DFT results

According to r2SCAN meta-GGA, SnGeSi₄ (Imm2) (remark: doubtful) has a conduction-band effective mass of 0.27 m0.
According to DFT-LDA, CdHgSTe(11-20) surface (P3m1) (film thickness 6.6 Å) has an ionization potential of 5.77 eV.
According to r2SCAN+rVV10, a sheet of NbOI2 (C2) (2 layers) has an ionization potential of 5.51 eV.
According to GGA-PBEsol, Th2Al5Pt (Amm2) has an average volume per atom of 20.4 A^3/atom.